First-principles data

compound  functional  result
free-standing 2H-phase MoS$_{2}$ monolayer with one S atom replaced by NH  rev-vdW-DF2  stable defect charge q (E$_{F}$ = midgap) 0.00 e
Ga-for-S substitution in a freestanding 2H-phase WS$_{2}$ monolayer  rev-vdW-DF2  stable defect charge q (E$_{F}$ = midgap) 0.00 e
C adsorbed on free-standing single-layer 2H-WSe$_{2}$  HSE06 hybrid DFT  stable defect charge q (E$_{F}$ = midgap) 0.00 e; highest thermodynamically stable charge state 1 e; lower limit of the stable charge-state range 0.00 e
S adatom on free-standing monolayer h-BN  HSE06 hybrid DFT  stable defect charge q (E$_{F}$ = midgap) 0.00 e; highest thermodynamically stable charge state 0.00 e; lower limit of the stable charge-state range -1 e